Computed values

Within PBEsol on r2SCAN+rVV10 geometries, an isolated slab with 6 metal-atom layers built from bulk ferroelectric Pca21 ZrO<sub>2</sub> in the (001) orientation (polar axis c, with 2 H2O taken up on each face per 27 Å² cell, faces named by its polarization as cut) (remark: the same calculation in r2SCAN+rVV10 missed its lab check; the film left that phase as it relaxed, and what it became depends on the search; rough, as the bare film leaves this phase) is found to have a mean H<sub>2</sub>O uptake energy per molecule, relative to the adsorbate-free film (negative if downhill) of -1.358 eV.
an isolated slab with 8 metal-atom layers built from bulk ferroelectric Pca21 HfO<sub>2</sub> in the (011) orientation (polar axis c, with 1 × (O replaced by N on the positive face and O replaced by F on the negative face) per 37 Å² cell) was studied in LDA on r2SCAN+rVV10 geometries (remark: not checked against measurements; the bare film is only metastable), where its energy change from the bare film (per pair of charges put on the faces, taking up HF and NH3 and giving off H2O, negative if favorable) equals -0.065 eV.